{"formula": "amorphous InGaZnO₄ with a surface OH density of 6.9 nm⁻²", "case": "band of the bend of OH bonded to Ga and In (the higher in wavenumber of 2 such; one mode per cell) at the reacting site after the step O-AlCl2* + H2O → O-AlCl(OH)* + HCl (earlier: AlCl3 monomer binds at O-H and loses Cl as HCl), 1.2 nm² cell", "xc": "rev-vdW-DF2", "remark": "such values missed their lab check in r2SCAN+rVV10; one small patch, and a learned potential made the glass; the product may have lower forms", "harmonic wavenumber [cm-1]": 1104}
{"formula": "Zn at the Mo(110)/TiN(001) coincidence interface", "case": "substituting on the most open Mo site, one solute atom per 0.84 nm², matched at 12:10 surface cells, rotated by 26.2°, TiN strained by -1.9% and -4.1%", "xc": "r2SCAN", "remark": "not checked against measurements; an idealized interface, with no sites tried inside the TiN", "segregation energy from a substitutional site in bulk Mo (negative if bound) [eV]": -0.12}
{"formula": "corundum (aluminum(III) oxide)", "case": "substitutional carbon on the aluminum site complexed with substitutional zinc on the aluminum site, in its lowest form at each charge", "xc": "HSE06", "remark": "the supercell may bias an open shell's anisotropy; not checked against measurements", "lowest principal value of the elastic dipole (positive if it expands the crystal) (charge -1, Fermi level at the valence band top) [eV]": 6.0, "middle principal value of the elastic dipole (positive if it expands the crystal) (charge -1, Fermi level at the valence band top) [eV]": 8.1, "highest principal value of the elastic dipole (positive if it expands the crystal) (charge -1, Fermi level at the valence band top) [eV]": 10.6}
{"formula": "wurtzite-type AlN with zinc substituted on 8.33% and hafnium on 8.33% of the cation sites", "case": "(0001) film at 0% biaxial strain, one quasi-random Al40Zn4Hf4N48 cell, uniform polarization reversal through the layered hexagonal structure", "xc": "r2SCAN+rVV10", "volume per cation site (at the transition state) [Å³]": 19.58, "c/a ratio (at the transition state)": 1.431, "computed band gap (at the transition state) [eV]": 2.52}
{"formula": "H/diamond(110)", "case": "neutral Sn atom on C's site, 1.07 nm² cell", "xc": "r2SCAN+rVV10", "remark": "includes a rearrangement of the surface", "Bader charge of the Sn atom (in the top atomic layer) [e]": 1.50, "Bader charge of the Sn atom (in the second atomic layer) [e]": 1.76, "Bader charge of the Sn atom (in the third atomic layer) [e]": 1.77, "Bader charge of the Sn atom (in the fourth atomic layer) [e]": 1.77}
{"formula": "regular O atom near the interface of SiO2 on 4H-SiC(1-100)", "case": "1.2 Å into the amorphous SiO2 from interface 2, total charge +1, reaction: H in a bond of the channel → H on the interface's O", "xc": "HSE06", "remark": "one path at one site in one model; the bonds that change differ from those named; not checked against measurements", "forward barrier [eV]": 0.84, "reverse barrier [eV]": 1.99, "reaction energy (final less initial state) [eV]": -1.15}
{"formula": "HfO2", "sg": "P42/nmc", "case": "interstitial Ru", "xc": "HSE06", "remark": "this charge state isn't settled", "distance from the Ru atom to its nearest neighbour, O (charge +6) [Å]": 1.82}
{"formula": "F-doped 2H-MoS₂ (P63/mmc) with 1% of S sites substituted (3.7×10²⁰ cm⁻³)", "case": "bulk layered crystal, periodic array of neutral dopants, at the undoped r2SCAN+rVV10 lattice, site symmetry m", "xc": "r2SCAN+rVV10", "remark": "not checked against measurements; another form is close in energy, and other methods may prefer it", "mean nearest-neighbor distance of F [Å]": 2.311, "shortest nearest-neighbor distance of F [Å]": 2.155, "longest nearest-neighbor distance of F [Å]": 2.624, "displacement of F from the lattice site [Å]": 0.35, "magnetic moment per dopant [μB]": 1, "mean nearest-neighbor distance of the replaced atom in the undoped host [Å]": 2.405}
{"formula": "Cl-capped Si(111) with Cl bonded 1:1 to the top-layer Si atoms", "case": "surface Si atom (bonded to 3 Si, and to O of the adsorbate; 3.0 Å below the adsorbate-free surface's top heavy atom; one of 2 alike) beside reacted RuO4 (split into ClO2Ru (with Cl from the slab, on Si) and 2 × O (on Si)), coverage 0.87 per nm²", "xc": "r2SCAN ΔSCF on r2SCAN+rVV10 geometries", "remark": "its lab check passed, but had no case like this; other products may be lower", "core-level Si 2p3/2 binding energy (from the vacuum level of the adsorbate-free surface, calibrated to one measured line) [eV]": 105.55, "core-level Si 2p3/2 binding-energy shift (relative to the substrate's own line) [eV]": 0.49, "initial-state part of the Si 2p3/2 shift (relative to the substrate's own line) [eV]": 0.13, "final-state (screening) part of the Si 2p3/2 shift (relative to the substrate's own line) [eV]": 0.36}
{"formula": "indium gallium oxide (amorphous, 1 In per 2 Ga)", "case": "In atom (bonded to 5 O; 3.82 Å from the defect) at an O vacancy holding one H (charge +1; as H on metal; the missing O was bonded to 2 In and 1 Ga; nearest metals Ga at 1.7 Å, In at 2.1 Å, In at 2.3 Å, Ga at 3.4 Å and Ga at 3.5 Å)", "xc": "HSE06 on r2SCAN geometries", "remark": "such values missed their lab check, which had only other elements; a learned potential made the glass", "quadrupole coupling C_Q of ¹¹⁵In [MHz]": 159}
{"formula": "single tantalum adatom at an A-type step, with its square microfacet, on Re(0001)", "xc": "transition-state theory on PBEsol with r2SCAN+rVV10's prefactor", "remark": "the same calculation in r2SCAN+rVV10 missed its lab check on barriers", "rate per path of hopping along the step's foot (25 °C) [s⁻¹]": 69, "rate per path of hopping along the step's foot (100 °C) [s⁻¹]": 9400, "rate per path of hopping along the step's foot (250 °C) [s⁻¹]": 2.6e+06, "rate per path of hopping along the step's foot (400 °C) [s⁻¹]": 5.7e+07}
{"formula": "fluorine interstitial defect in amorphous In-Ga-Zn oxide of metal composition In:Ga:Zn = 3:2:1", "xc": "DD-PBE0", "remark": "a learned potential made the glass; not checked against measurements; a lower hop is often missed; one hop doesn't show how mobile it is", "standard deviation over sites of the lowest single-hop barrier (charge -1, F moves to another place) [eV]": 0.34}
{"formula": "Cr at the Rh(111)/β-Si₃N₄(0001) coincidence interface", "case": "one solute atom per 1.56 nm², matched at 25:3 surface cells, rotated by 30°, Si3N4 strained by 2% and 2%", "xc": "r2SCAN", "remark": "this method missed its lab check; an idealized interface, with no sites tried inside the Si3N4; the host has moments that may be an artifact; the fracture surfaces are metastable; includes a transfer of charge that parted faces wouldn't have", "Rice-Wang change in the work of separation per solute atom (negative if embrittling) (solute on the Si3N4 fracture surface) [eV]": 0.71, "change in the work of separation per area (solute on the Si3N4 fracture surface) [J/m²]": 0.07}
{"formula": "indium monophosphide (InP)", "case": "diffusion of indium-site hafnium via indium vacancies, path: the lowest for long-range travel, charge -2", "xc": "HSE06", "remark": "the same calculation in r2SCAN missed its lab check", "migration volume (positive if pressure raises the barrier) [Å³]": 0.7, "slope of the migration barrier with tensile biaxial strain in the (001) plane (minimum over orientations) [meV/%]": -56, "slope of the migration barrier with tensile biaxial strain in the (001) plane (maximum over orientations) [meV/%]": 73, "slope of the migration barrier with tensile strain under uniaxial stress along [110] (minimum over orientations) [meV/%]": -32, "slope of the migration barrier with tensile strain under uniaxial stress along [110] (maximum over orientations) [meV/%]": 56}
{"formula": "bare (100)-oriented germanium surface with asymmetric dimers in a primitive (2×2) pattern", "case": "Zr atom (bonded to 3 N and 5 C) of intact adsorbed ZrCp(NMe2)3, coverage 0.78 per nm²", "xc": "r2SCAN ΔSCF on r2SCAN+rVV10 geometries", "remark": "its lab check passed, but had no case like this; its calibration, in a metal, may not carry over; less sure, as electrons probably drifted into a level that the hole pulls down; less sure for a transition metal in a compound", "core-level Zr 3d5/2 binding energy (from the vacuum level of the adsorbate-free surface, calibrated to one measured line) [eV]": 186.70}
{"formula": "Mn substituting for Al at the coincidence interface of Al3Sc(111) with Ta-terminated WC-type TaN(0001)", "case": "one solute atom per 0.87 nm², matched at 1:4 surface cells, rotated by 0°, TaN strained by -1.6% and -1.6%", "xc": "r2SCAN", "remark": "not checked against measurements; an idealized interface, with no sites tried inside the TaN; the host has moments that may be an artifact; the conductor would break within itself first", "free-surface segregation energy from a substitutional site in bulk Al3Sc (negative if bound) (solute on the Al3Sc fracture surface) [eV]": 0.23}